[r²SCAN on HSE06 geometries] alpha-germanium, Cr at a substitutional site, at the measured lattice, charge 0, spin 1, about Td symmetry, nucleus: Ge with 4 Ge at 2.45 Å, 7.97 Å from the atom with the most spin, mean of 12 alike (remark: may be spin-contaminated; the isotropic part lacks core polarization): isotropic hyperfine coupling A_iso of the ⁷³Ge nucleus = 1.09 MHz, ⁷³Ge axial hyperfine parameter b (defined by A∥ = a + 2b) = 0.23 MHz
[HSE06] alpha-quartz GeO2 (P3121), Al on Ge's site next to N on O's site, charge +1, spin 1/2, about C1 symmetry, nucleus: Ge with 3 O at 1.72 to 1.77 Å and 1 N at 1.92 Å, 1.92 Å from the atom with the most spin (remark: the isotropic part lacks core polarization): isotropic hyperfine coupling A_iso of the ⁷³Ge nucleus = 10.3 MHz, ⁷³Ge axial hyperfine parameter b (defined by A∥ = a + 2b) = 0.64 MHz